Crystal	Symmetry	System	Method	Remark	Substitution energy [eV]
cubic Rh3Bi2S2	I213	Se on the S site, 1 in 8	HSE	doubtful: the cells may differ in a second way, such as a distortion that only some of them made, so their differences needn't come from the stated change	-0.04
A15 Ta3Sn	-	Al on the Sn site, 1 in 16	SevenNet-l3i5 (machine-learned potential)	-	-0.47
monoclinic Li2BaSiSSe3	Cm	Br on the Se site (site 1 of 2), 1 in 12	HSE	-	1.19
tetragonal La5SiTe4	I4/m	Y on the La site (next to 2 Si and 4 Te), 1 in 20	DFT-LDA	doubtful: it includes the strain energy of another functional's geometry	0.35